First-principles data

1. Si dangling bond (backed by three O) with added Br near the interface of SiO2 on Si0.75Ge0.25(110) strained to Si, 4.3 Å into the a-SiO2 from interface 2: DFT-HSE06 (remark: one site in one model) net spin moment (charge state 0) 0.00 μB, length of the Br atom's shortest bond, to Si (charge state 0) 2.155 Å, intrinsic atomic orbital (IAO) charge of the Br atom (charge state 0) -0.20 e
2. interstitial H near the interface of Al2O3 on Ge(001), 0.0 Å into the amorphous Al2O3 from interface 2, the lower (001) face of Ge against Al2O3, bonded to 1 O at charge +1, bonded to 1 Ge at charge -1: DFT-HSE06 (remark: one site in one model) net spin moment (charge state +1) 0.00 μB, length of the H atom's shortest bond, to O (charge state +1) 0.965 Å, intrinsic atomic orbital (IAO) charge of the H atom (charge state +1) 0.38 e